Computed values

Formula; Symmetry; Case; Functional; Volume per atom [Å^3/atom]
Ag2MgSiO4; I-4; at 6 GPa; SCAN; 12.3
TaSn3SSe7; P3m1; +1% biaxial strain in the (0001) plane; BEEF-vdW; 28.1
MgTaRuIr; F-43m; -; vdW-DF3-opt2; 15.1
CaSc2Pt3; P4/mmm; -3% uniaxial strain along [001]; MACE-MPA-0 (machine-learned potential); 19.0